Computed values

* reaction cyclo[C(CH3)(O)CHCHCHCH]* → (MeCp)* + O* on Ru(0001): optB88-vdW//rev-vdW-DF2 (remark: not checked against measurements) Δ_rE for separately adsorbed species -1.40 eV
* dissociation step C2_ads → 2 C_ads on Rh(211): rev-vdW-DF2 (remark: not checked against measurements) Δ_rE for separately adsorbed species -0.57 eV
* reaction MoHCp(CO)2* → MoCp(CO)2* + H* on Mo(110): optB88-vdW//rev-vdW-DF2 (remark: this method puts whole depositions too far uphill) Δ_rE for separately adsorbed species -0.37 eV
* methylated amorphous SiO2 with 2.8 × 10¹⁴ Si-CH3/cm² and 1.4 × 10¹⁴ OH/cm² (SiOCH model), reaction Hthd → thd* + H* (by O-H scission, opening one of the surface's Si-O bonds; Hthd = 2,2,6,6-tetramethyl-3,5-heptanedione (enol)), 1.45 nm² cell: r²SCAN+rVV10 (remark: not checked against measurements; one patch of a glass that a learned potential made; the slab may have a lower form) reaction energy from the separated reactants to the adsorbed products -0.03 eV
* conversion of adsorbed cyclo[CCCHCHCH] to adsorbed CCHCHCHC on NiAl(110) terminated by both Al and Ni: RPBE//rev-vdW-DF2 (remark: not checked against measurements) Δ_rE for separately adsorbed species -0.02 eV
* reaction SiBr* + H* → HBr* + Si* on Si/Ti-terminated C54-TiSi2(131) (axes a < b < c): RPBE//rev-vdW-DF2 (remark: not checked against measurements) Δ_rE for separately adsorbed species 0.57 eV
* clean tungsten (110) surface, reaction Si(nPr)Cl3 → SiC3H7* + Cl* + Cl* + Cl* (Si(nPr)Cl3 = trichloro(propyl)silane), 1.13 nm² cell: optB88-vdW//r²SCAN+rVV10 (remark: not checked against measurements) annealed-surface reaction energy, separated reactants to adsorbed products -4.90 eV
* the reaction CH3CCH* → CH3CC* + H* on Al/Sc-terminated Al3Sc(111): RPBE//rev-vdW-DF2 (remark: not checked against measurements) Δ_rE for separately adsorbed species 0.58 eV
* Si(111) with a monolayer of H (one on each outermost Si atom), etch step (*Si)Si(OH)3 + H2O(g) + H2O(g) → *SiH + H2O(g) + Si(OH)4(g) (H2O breaking the last Si-Si back bond, with a second H2O as the proton's relay; once the site has reacted with 2 H2O), 1.15 nm² cell: RPBE//r²SCAN+rVV10 (remark: not checked against measurements; may include the relief of strain in an etched pit) E(separated products) − E(separated reactants) -1.84 eV, final-state energy relative to the separated reactants (products still adsorbed) -1.63 eV, E_des (both gaseous products together) -0.21 eV
* reaction Al(EtCp)(CH3)2* → Al(CH3)2* + (EtCp)* on Al/Co-terminated CoAl(110): r²SCAN+rVV10//rev-vdW-DF2 (remark: this method puts whole depositions too far uphill; the slab's lower magnetic state isn't used) Δ_rE for separately adsorbed species 0.27 eV
* surface reaction Ti(CH3)Cl3(ads) + H(ads) → TiCl3(ads) + CH4(ads) on N/Ti-terminated TiN(100): r²SCAN+rVV10//rev-vdW-DF2 (remark: this method puts whole depositions too far uphill) Δ_rE for separately adsorbed species 0.14 eV
* amorphous HfO2 surface with an OH density of 6.7 nm⁻², reaction O-H* + Hf(OtBu)4 → O-Hf(OtBu)3* + tBuOH (Hf(OtBu)4 = tetrakis(tert-butoxo)hafnium) at a full inhibitor layer of trimethoxy(propyl)silane (bound by Si(nPr)(OMe)3 + H* → SiC5H13O2* + CH4O; 2.5 per nm²), less one molecule per cell,, 1.19 nm² cell: HSE06-D3(BJ)//r²SCAN+rVV10 (remark: not checked against measurements; one patch of a glass that a learned potential made) reaction energy from the separated reactants to the adsorbed products -0.33 eV, ΔE, separated reactants → separated products 0.13 eV